Calculated properties

crystal  symmetry  functional  formation energy [eV per atom]  expt.
ZnSiO₃  Amm2, orthorhombic  GGA-PBEsol  -2.23  ZnSiO3 (phase not stated): formation enthalpy = -1232 kJ/mol (298 K)